Computed values

When Cl on N's site in a stack of amorphous HfO2 between TiN(001) electrodes with 5.2 more O per nm² (in the electrode's outer plane at interface 1, at a site bonded to 1 Hf + 5 Ti, 8.6×10¹³ per cm²) is calculated with LAK (remark: one site in one model; includes another atom's leaving its site), the net Bader charge of the Cl atom is -0.77 e.

We ran r2SCAN meta-GGA on Cl$_{\mathrm{O}}$ in magnesium aluminum oxide spinel (Fd$\bar{3}$m) and found that its QTAIM charge of the Cl atom with the defect in the +1 charge state is -0.91 e.

When Cl$_{\mathrm{O}}$ in β-gallium(III) oxide (at the 4i position with 3 Ga nearest neighbours at 1.91 Å on average) is calculated with r2SCAN meta-GGA, the QTAIM charge of the Cl atom with the defect in the +1 charge state is -0.64 e.

When Cl on O's site in cubic Sc2O3 (Ia-3) is calculated with r2SCAN meta-GGA, the QTAIM charge of the Cl atom with the defect in the +1 charge state is -0.73 e, the QTAIM charge of the Cl atom with the defect in the 0 charge state is -0.74 e and the QTAIM charge of the Cl atom with the defect in the -1 charge state is -0.75 e.

We ran r2SCAN meta-GGA on Cl on O's site in Dy2O3 (Ia-3) and found that its QTAIM charge of the Cl atom with the defect in the +1 charge state is -0.75 e.